First-principles data

* Cs2CoRhS4 (space group Imm2): r2SCAN avg. distance from Rh to its 4 NNs 2.254 Å
* Rh3PtB4 (space group No. 21): r2SCAN avg. distance from Rh to its 4 NNs 2.113 Å